First-principles data

formula	method	remark	result
Pt3Si deposited on amorphous ZrO2	r2SCAN	a learned potential made the glass; this method failed a lab check: effective work function on HfO₂	effective work function 4.80 eV
amorphous HfMgO3/4H-SiC interface	dielectric-dependent PBE0	a learned potential made the glass	calculated insulator gap 6.17 eV
cubic CsCl(110)/orthorhombic ZrGeTe4(010) heterostructure	r2SCAN+rVV10 with HSE06 band edges	-	valence offset (film less substrate) -2.08 eV; conduction offset (film less substrate) 3.87 eV
β-Mg2Si(110)/cubic C(110) stack, fit 3	r2SCAN+rVV10	-	shortest distance across 1.99 Å